Calculated properties

1. decomposition of adsorbed OCHCC(O)O to adsorbed CC(O)O and adsorbed HCO on the Ir(100) surface: rev-vdW-DF2 (remark: this method missed its lab check) energy barrier for the surface reaction from the adsorbed initial state 1.12 eV
2. interstitial H in amorphous In-Hf-Zn oxide (In:Hf:Zn = 3:1:2): DD-PBE0 (remark: a learned potential made the glass; not checked against measurements; some of its traps are shallow in r2SCAN, and may ionise in a larger cell) spread (σ) between samples of the ε(+1/-1) level, each charge at its own most stable site 0.21 eV
3. 3C-SiC in F-43m, Ga on Si's site, net spin 1 μB at charge 0 and 0 μB at charge -1: HSE06 (remark: from an extrapolated curve; such values missed their lab check) reorganisation energy λ for q = 0, starting at the q = -1 equilibrium geometry 0.23 eV, S (q = 0, from the q = -1 geometry) 4.2
4. silver in Fm-3m, free-standing 0.71 nm thick (111) film, thickness: 3 atomic layers, top-side adsorbate: ordered F at 6.9 atoms/nm², temperature: 300 K, transport direction: [1-21]: RPBE on rescaled r²SCAN geometries (remark: not checked against measurements) width-normalized ballistic conductance at ΔEF = -0.2 eV 6.23 G₀/nm, width-normalized ballistic conductance at ΔEF = -0.1 eV 6.36 G₀/nm, width-normalized ballistic conductance at ΔEF = +0.1 eV 6.46 G₀/nm, width-normalized ballistic conductance at ΔEF = +0.2 eV 6.59 G₀/nm
5. gaseous Ni(OMe)2, name: dimethoxonickel: G0W0@ωB97X-D3(BJ)//ωB97X-D3(BJ) (remark: not checked against measurements) negative of the energy of occupied level 19 relative to vacuum, counted from the highest, degenerate levels grouped 22.0 eV, negative of the energy of occupied level 20 relative to vacuum, counted from the highest, degenerate levels grouped 30.1 eV, negative of the energy of occupied level 21 relative to vacuum, counted from the highest, degenerate levels grouped 30.5 eV
6. (001)-oriented polar orthorhombic Hf0.5Zr0.5O2 (space group Pca2_1) between short-circuited titanium-terminated TiN(111) electrodes, 8 cation planes thick, ordered alloy, rock-salt TiN strained to fit the film, abrupt single-domain model, polarization counted from cubic fluorite, with Y in place of all the outermost cations and 1/2 O removed for each outermost cation at its top interface: RPBE on r²SCAN+rVV10 geometries (remark: not checked against measurements) Δ[(φn,top + φn,bottom)/2] between polarization states (up − down) -0.40 eV, [E(P↑) − E(P↓)]/A -0.53 J m-2
7. solid In2(C6H12NO)2(Me)4 (C6H12NO has SMILES CC([O-])=NC(C)(C)C), molecular crystal, space group P-1, hypothetical packing copied from the Al analogue: r²SCAN-D4//rev-vdW-DF2 (remark: the same calculation in rev-vdW-DF2 missed its lab check on differences between like compounds; melting and decomposition are ignored; this method overstates metal-organics' vapor pressures, on average over tenfold) log10(p_vap/Pa) at 25 °C 0.2
8. clean GaAs(111)A-2×2, reaction Ga(C2H5)3(g) → Ga(C2H5)2* + C2H5* (dissociative adsorption; Ga(C2H5)2 goes to the As atom and C2H5 to the Ga atom) at two bonded surface atoms (bare Ga and bare As), 1.66 nm² cell: r²SCAN+rVV10 R(Ga-As) in the transition-state geometry, new bond 2.74 Å, R(C-Ga) in the transition-state geometry, new bond 2.59 Å, TS bond length of the Ga–C bond that is cleaved 2.10 Å, lower bound on the imaginary frequency of the transition state 22 cm^-1